Computed values

At the DFT (PBEsol) level, the neutral Au self-interstitial in Sr<sub>2</sub>Pd<sub>3</sub>AuGa<sub>4</sub> [P-4m2, #115] (calculated in a cell of 30 atoms) shows a mean density of states in a window of roughly ±0.4 eV centred on E<sub>F</sub> of 0.466 states/eV per atom.
According to TM, neutral Sc on the Mn site in thiospinel Sc<sub>2</sub>MnS<sub>4</sub> (calculated in a cell of 28 atoms) (remark: not the ground state; doubtful: the moment doesn't fit the electron count, so bands are partly filled on this k-mesh) has a net magnetic moment of the simulation cell (spin only) of 14.56 Bohr magnetons and a largest single-site spin moment (m<sub>max</sub>) of 4.248 Bohr magnetons.
At the hybrid DFT (HSE06) level, neutral Zn on the Au site in Ba<sub>4</sub>Rh<sub>2</sub>AuZn [P-6m2, #187] (calculated in a cell of 32 atoms) shows a mean density of states in a window of roughly ±0.4 eV centred on E<sub>F</sub> of 0.591 states/eV per atom.
At the r2SCAN+SOC level, the (010) surface of TaRuSi [P21/m] (3.7 Å film) (remark: doubtful: it includes the strain energy of another functional's geometry) shows a surface formation energy of 2.62 J/m2.
At the DFT (r2SCAN) level, a Li-for-Cu substitution in Zr<sub>2</sub>CuTe<sub>4</sub> [I4<sub>1</sub>/amd, #141] (substituted fraction x = 1/4) shows a mean density of states in a window of roughly ±0.4 eV centred on E<sub>F</sub> of 0.474 states/eV per atom.
At the r2SCAN+rVV10 level, a neutral Re-on-S antisite (site 2 of 4) in TaNb2ReS8 [Imm2] (24-atom cell) shows an average outward relaxation of the first-neighbor shell around the defect of -0.013 angstrom and a maximum host-atom displacement Δr<sub>max</sub> of 0.178 angstrom.
At the hybrid DFT (HSE06) level, a Na-for-Ta substitution in Ta<sub>2</sub>GaC MAX phase (substituted fraction x = 1/16) shows a substitution energy E<sub>sub</sub> of 2.84 eV.
According to rSCAN, TiNb3 [P4/mmm] has a mean density of states in a window of roughly ±0.4 eV centred on E<sub>F</sub> of 1.522 states/eV per atom.
According to hybrid DFT (HSE06), a (10-10) film of CsVMo2O8 (about 15 Å thick, with W for the outermost Mo) has a theoretical E<sub>g</sub> of 1.00 eV.
At the OFR2 level, ordered Mg<sub>0.5</sub>Zn<sub>0.5</sub>Pt<sub>3</sub> [Fm-3m, #225] shows a mean density of states in a window of roughly ±0.4 eV centred on E<sub>F</sub> of 0.760 states/eV per atom and an E<sub>mix</sub> (ref. MgPt<sub>3</sub> and ZnPt<sub>3</sub>, both Pm-3m) of 2.351 meV per atom.
At the PET-OMat-S (machine-learned potential) level, Mg2CdZn2Se5 [I-4m2] shows a formation energy of -0.90 eV atom⁻¹.
At the r2SCAN+SOC level, the (11-20) surface of Hf2CBi [P63/mmc] (3.4 Å film) shows a mean density of states in a window of roughly ±0.2 eV centred on E<sub>F</sub> of 0.340 states/eV per atom.
At the DFT (PBEsol) level, Co2Ni7PtPd2 [I4mm] shows a formation energy of 0.01 eV atom⁻¹.
At the AM05 level, HfWPd<sub>2</sub>Si<sub>2</sub> [Pmn2<sub>1</sub>, #31] (remark: doubtful: it includes the strain energy of another functional's geometry) shows a formation energy of -0.68 eV atom⁻¹.
According to HISS, NaMg<sub>2</sub>InSe<sub>4</sub> [I-42m, #121] has a CBM effective mass of 0.23 m0.
At the DFT (PBEsol) level, La8IrPt5 [I-4] shows a mean density of states in a window of roughly ±0.4 eV centred on E<sub>F</sub> of 0.855 states/eV per atom.
At the PET-OMAD-S (machine-learned potential) level, ordered In<sub>0.25</sub>Ga<sub>0.75</sub>P<sub>0.25</sub>Sb<sub>0.75</sub> [Amm2, #38] shows a volume of 27.6 A^3/atom.
At the hybrid DFT (HSE06) level, the (11-20) surface of Mg4Ir2GeSi [P-6m2] (4.2 Å film) shows a mean density of states in a window of roughly ±0.2 eV centred on E<sub>F</sub> of 0.600 states/eV per atom.
At the DFT (PBEsol) level, the (11-20) surface of MgLaCuP2 [P3m1] (6.2 Å film) shows an electron affinity (EA) of 3.40 eV.
According to DFT (PBEsol), Ba6IrPtAu2 [R3] has a mean density of states in a window of roughly ±0.4 eV centred on E<sub>F</sub> of 0.635 states/eV per atom.
At the r2SCAN0 level, neutral interstitial H in ScPbIO<sub>6</sub> [P312, #149] (calculated in a cell of 27 atoms) shows a theoretical occupied-unoccupied gap of 2.513 eV, a net magnetic moment of the simulation cell (spin only) of 1 Bohr magnetons and a largest single-site spin moment (m<sub>max</sub>) of 0.198 Bohr magnetons.
According to DFT (PBEsol), the (001) surface of NpS (neptunium monosulfide) [Fm-3m, #225] (8.1 Å slab) has a net magnetic moment μ of 2.05 Bohr magnetons per atom.
According to hybrid DFT (HSE06), neutral Pt on the Mg site in Mg<sub>2</sub>Pt<sub>3</sub>Si [R-3m, #166] (calculated in a cell of 24 atoms) has a mean density of states in a window of roughly ±0.4 eV centred on E<sub>F</sub> of 0.216 states/eV per atom.
According to DFT (r2SCAN), K<sub>2</sub>RbAuBr<sub>2</sub> [Imm2, #44] has a θ<sub>D</sub> from elastic constants of 136.7 K.
At the PET-OMat-S (machine-learned potential) level, a Cu-for-Ti substitution in Ti<sub>3</sub>Sn [Pm-3m, #221] (substituted fraction x = 1/24) shows a substitution energy E<sub>sub</sub> of 0.30 eV.
At the r2SCAN+D3(BJ)-ATM level, Ca<sub>3</sub>Mg<sub>2</sub>Al [P2/m, #10] shows a mean density of states in a window of roughly ±0.4 eV centred on E<sub>F</sub> of 0.649 states/eV per atom.
According to hybrid DFT (HSE06), a neutral Cu-site vacancy (site 2 of 2) in Ti<sub>4</sub>AgCu<sub>3</sub>Al<sub>4</sub> [Amm2, #38] (36-atom cell, μ<sub>i</sub> = μ<sub>i</sub>(pure element)) (remark: doubtful: it includes the strain energy of another functional's geometry) has a defect formation enthalpy ΔH<sub>f</sub> of 1.49 eV.
According to GW (G₀W₀@r2SCAN), BaGe3TeSe3 [Cm] has a theoretical E<sub>g</sub> of 0.78 eV.
According to hybrid DFT (HSE06), a thin film exposing the (11-20) face of PtAg<sub>3</sub> (around 8 Å thick, {110} surface in the parent cubic setting) has a WF of 4.18 eV.
According to DFT (r2SCAN), Mn substituting for Cd in MgCdHgTe3 [P-4m2] (1 in 4) has a net magnetic moment of the simulation cell (spin only) of 5 Bohr magnetons and a largest single-site spin moment (m<sub>max</sub>) of 4.383 Bohr magnetons.
According to DFT (r2SCAN), Ti2Mn2VNiAl2 [P-4m2] has a volume of 14.1 A^3/atom.
At the DFT (PBEsol) level, the (110) surface of Ta3Mn [P4/mmm] (4.4 Å film) shows a WF of 4.58 eV.